Simulation summary

Compound; Symmetry; Method; Result
CsNbB2O6; Pmn21; r2SCAN+rVV10; "lowest optical vibration 16 cm⁻¹; highest vibration at Γ, with the longitudinal shift 1532 cm⁻¹; total width of the hyperbolic ranges 722 cm⁻¹; lowest polar vibration 43 cm⁻¹"
SrLaH4; P4/mmm; r²SCAN; net magnetic moment 0.0 μB/atom